{"formula": "clean Si(001)-2×1, strained by +3.0% in its plane", "case": "reaction SiH3CH3(g) → SiH2CH3* + H* (dissociative adsorption) at the two atoms of one dimer (bare Si and bare Si), 2.51 nm² cell", "xc": "transition-state theory on rev-vdW-DF2//r²SCAN+rVV10", "remark": "r2SCAN+rVV10 missed its lab check on barriers", "log10 k (s⁻¹) for barrier crossing from the adsorbed state, 800 °C": 10.9, "log10 k (s⁻¹) for barrier crossing from the adsorbed state, 1000 °C": 11.1}
{"formula": "amorphous SiO2 with 4.1 OH per nm²", "case": "reaction O-H* + WF6 → O-WF5* + HF (first ligand exchange), 1.45 nm² cell", "xc": "transition-state theory on HSE06-D3(BJ)//r²SCAN+rVV10", "remark": "r2SCAN+rVV10 missed its lab check on barriers; one patch of a glass that a learned potential made; the products lie above the transition state", "log10 k for the surface reaction of the adsorbed reactant (k in s⁻¹, 300 °C)": 5.4, "log10 k for the surface reaction of the adsorbed reactant (k in s⁻¹, 400 °C)": 6.3}
{"formula": "otherwise H-terminated Si(001)-(2×1)", "case": "reaction Ge2H6(g) → GeH3* + GeH3* (dissociative adsorption) at the two atoms of one dimer (bare Ge and bare Ge), 2.36 nm² simulation cell", "xc": "transition-state theory on ωB97M-V//r²SCAN+rVV10", "remark": "r2SCAN+rVV10 missed its lab check on barriers", "log10 k (s⁻¹) for barrier crossing from the adsorbed state, 800 °C": 9.2, "log10 k (s⁻¹) for barrier crossing from the adsorbed state, 1000 °C": 9.6}